We ran HSE06 on BaSrTi2O6 (space group Fm-3m) (remark: doubtful: it includes the strain energy of another functional's geometry) and found that its energy of mixing from SrTiO3 and BaTiO3 in the I4/mcm structure is 7.769 meV/atom.